Formula & Space group & System & measured & Theory & Remark & Result \\
\hline
NbB (niobium monoboride) & Cmcm, no. 63 & in the unit cell of WB & - & r2SCAN & - & density of states N(E) averaged over approximately EF ± 0.2 eV 0.202 states/eV per atom; average vF 6.826 10⁵ m/s; directionally averaged bare plasma frequency 5.335 eV; ρ0λ averaged over transport directions 13.21 10⁻¹⁶ Ω m² \\
ScAg₂ intermetallic & I4/mmm, no. 139 & in the unit cell of ScCu₂ & - & r2SCAN & - & density of states N(E) averaged over approximately EF ± 0.2 eV 0.293 states/eV per atom; average vF 6.107 10⁵ m/s \\
TiAl₂ intermetallic & P-3m1, no. 164 & - & - & LDA & - & density of states N(E) averaged over approximately EF ± 0.2 eV 0.902 states/eV per atom; average vF 3.944 10⁵ m/s \\
LaAl2 & Fd-3m & on the lattice of CaAl2 & - & WC & - & density of states N(E) averaged over approximately EF ± 0.2 eV 0.621 states/eV per atom \\
TiNb₂Ru₃ intermetallic & P4/mmm, no. 123 & - & - & r2SCAN & - & density of states N(E) averaged over approximately EF ± 0.2 eV 0.917 states/eV per atom; directionally averaged bare plasma frequency 5.283 eV; ħω_p,ab 5.431 eV; ħω_p,c 4.976 eV; ρ0λ averaged over transport directions 7.754 10⁻¹⁶ Ω m²; product of resistivity and electron mean free path in the ab plane 8.205 10⁻¹⁶ Ω m² \\
rock-salt scandium monoarsenide & Fm-3m, no. 225 & -1.2% biaxial strain parallel to (001) & - & r2SCAN & - & density of states N(E) averaged over approximately EF ± 0.2 eV 0.109 states/eV per atom; directionally averaged bare plasma frequency 2.673 eV; ħω_p,ab 2.692 eV; ħω_p,c 2.635 eV; ρ0λ averaged over transport directions 51.01 10⁻¹⁶ Ω m²; product of resistivity and electron mean free path in the ab plane 50.49 10⁻¹⁶ Ω m² \\
L12 trinickel silicide & - & - & - & LDA & doubtful: the average over energy may be far from the value at the Fermi level itself, and can even change the other way & density of states N(E) averaged over approximately EF ± 0.2 eV 0.521 states/eV per atom; average vF 1.547 10⁵ m/s \\
fcc copper & - & at 1.5 GPa & Cu (Fm-3m) at ambient pressure: plasma energy = 9.3 eV (bulk) & PBE & - & density of states N(E) averaged over approximately EF ± 0.2 eV 0.296 states/eV per atom; average vF 10.93 10⁵ m/s; directionally averaged bare plasma frequency 9.124 eV; ρ0λ averaged over transport directions 6.491 10⁻¹⁶ Ω m² \\